Simulation summary

K2NiF4-type Ba2ZrS4 | HSE06 (remark: or more) | HSE06 electron effective mass along the heaviest direction: 50 mₑ